We ran r²SCAN on alumotantite (AlTaO$_{4}$) and found that its ε$_{s}$ is 33.0.
When alpha-Fe$_{2}$O$_{3}$ (R$\bar{3}$c) is calculated with r2SCAN+U, the wavenumber shift per unit pressure of the highest-lying mode is 4.3 cm-1/GPa, the Gruneisen parameter of the highest phonon mode is 1.39, the minimum mode Grüneisen parameter γ$_{min}$ (ω ≥ 50 cm-1) is 0.88 and the elastic bulk modulus is 215 GPa. In experiments on Fe2O3 (R-3c), the bulk modulus is 228 GPa (haematite, 298 K, K' fixed at 4.0).
We ran r2SCAN+U on F3 Mo1 (R$\bar{3}$c) (at 600 kelvin) and found that its upper cut-off frequency enclosing 50% of the integrated spectral thermal conductivity κ(ω) is 65 cm-1 and its upper cut-off frequency enclosing 90% of the integrated spectral thermal conductivity κ(ω) is 258 cm-1.
When Ca2 Ga1 O6 Pt1 (P2$_{1}$/c) is calculated with r²SCAN (remark: without LO-TO splitting), the top zone-centre optical mode is 711 cm-1.